DFT results

- CH2C(O)CC(C)O* → CH2C(C)O* + CCO* on Mo(110): r2SCAN+rVV10//rev-vdW-DF2 (remark: not checked against measurements) reaction energy relative to isolated adsorbed species, without coadsorbate interactions -0.35 eV
- amorphous SiO2 with 4.1×10¹⁴ OH/cm², reaction butanal → C4H8O* (in which the surface's O-Si bond parts), 1.45 nm² cell: rev-vdW-DF2//r2SCAN+rVV10 (remark: not checked against measurements; one patch of a glass that a learned potential made; the slab has a lower form) adsorbed-product state energy with respect to the isolated reactants -1.38 eV
- 4H-SiC(11-20) with all other sites capped by H, reaction SiCl2(g) → SiCl2* (addition to dangling bonds; one Si atom bonds to the bare site) at a bare Si atom, a neighbouring C bears H, 1.07 nm² cell: HSE06-D3(BJ)//r2SCAN+rVV10 (remark: not checked against measurements) reaction energy relative to the separated reactants -2.15 eV
- conversion of surface-bound cyclo[CCHCH(O)CHCHCH] to cyclo[CCCH(O)CHCHCH] by O adatoms, with OH* as co-product, on Ru(10-15): optB88-vdW//rev-vdW-DF2 (remark: not checked against measurements) reaction energy relative to isolated adsorbed species, without coadsorbate interactions 0.01 eV